According to r²SCAN, InAlS3 (space group P63/mmc) has a theoretical widest DOS gap near the Fermi level EF of 1.746 eV and a theoretical HOMO-LUMO gap of 1.746 eV.
At the GGA-PBE level, Ge substituting for P in TlInP2S7 (space group C2) (1 in 6) shows an a-axis length of 8.988 angstrom, a unit-cell edge length b of 10.10 angstrom, a c of 6.887 angstrom, a ⟨dNN⟩ (dopant site, 4-fold coordination) of 2.246 angstrom and a relative change in mean atomic volume of 0.069 %.
At the PET-OMat-S (machine-learned potential) level, an iodine atom occupying a selenium lattice site (site 2 of 3) in Ga4Se3S (space group P3m1) (1-in-12 replacement) (remark: doubtful: it includes the strain energy of another functional's geometry) shows a substitution energy E_sub of 1.02 eV.
According to AM05, a neutral silicon vacancy defect in PbGeCSi (space group R3m) (periodic cell with 28 atoms) has a density of states within about 0.4 eV of the Fermi energy of 0.289 states/eV per atom.
At the GGA-PBE level, a two-dimensional structure of MoVS4 shows a workfunction of 5.97 eV.
According to r²SCAN, a neutral hydrogen interstitial defect in TaNbC2 (space group R-3m) (28-atom supercell, elemental reference states) (remark: doubtful: it includes the strain energy of another functional's geometry) has a formation energy E_f of 1.95 eV.
According to SevenNet-l3i5 (machine-learned potential), a neutral cobalt vacancy defect in TaNbCo4 (space group F-43m) (24-atom supercell, elemental reference states) has a formation energy E_f of 1.59 eV.
At the PBE+rVV10L level, Mn3Fe2RuAs3 (space group Amm2) (remark: doubtful: it includes the strain energy of another functional's geometry) shows a ΔHf of -0.20 eV/atom.